First-principles data

crystal; case; theory; ground-state Bader charge of In [e]; In Bader charge variation ΔQ with respect to the perfect lattice [e]
bixbyite diindium trioxide; carbon-hydrogen pair (C_O–H_i), charge +1, atom: In with 1 C at 2.09 Å and 5 O at 2.11 to 2.57 Å, 2.1 Å from the defect; r2SCAN; 1.69; -0.24